DFT results

- Cd4ZnO5 [Cmc2_1]: r2SCAN+rVV10 modulus of rigidity 36 GPa, E 98 GPa
- CoGa2Al(001) [Cmcm]: DFT-r2SCAN surface energy γ 1.41 J m-2
- Ti2GaAl [P4/mmm]: DFT-r2SCAN mass per unit volume 5.09 g/cm3, formation energy with respect to competing phases 8 meV/atom, cohesive energy per atom 4.44 eV/atom, density of states at the Fermi energy 0.69 per eV per atom
- GdCd5AlSn5Sb3As9 [P1]: HSEsol (remark: the magnetic order is undecided) net magnetic moment μ 0.29 μB/atom